First-principles data

crystalline AlAs (F-43m) containing 6.25 O_As impurities per hundred As sites (1.4×10²¹ cm⁻³) (periodic impurity array (q = 0), undoped r2SCAN latt. params., site sym. 3m) was studied in r²SCAN (remark: not checked against measurements), where its mean nearest-neighbor distance of O equals 2.247 Å, its shortest nearest-neighbor distance of O equals 1.919 Å, its longest nearest-neighbor distance of O equals 3.231 Å, its displacement of O from the lattice site equals 0.69 Å, its magnetic moment per dopant equals 0.98 μB and its mean nearest-neighbor distance of the replaced atom in the undoped host equals 2.459 Å.